According to RPBE//rev-vdW-DF2, H adatom on the Al-terminated (110) surface of Al$_3$Ti (remark: the same calculation in rev-vdW-DF2 missed its lab check) has an E$_{form}$ (ref. H$_2$(g)) of 0.01 eV.